formula  system  functional  minimum adsorbate–surface N–Ru distance [Å]  r(N–H) within the adsorbate [Å]
NH3 on Ru(0001) with 5.9 preadsorbed O atoms per nm²  1.02 nm² of surface per periodic cell  rev-vdW-DF2  2.19  1.03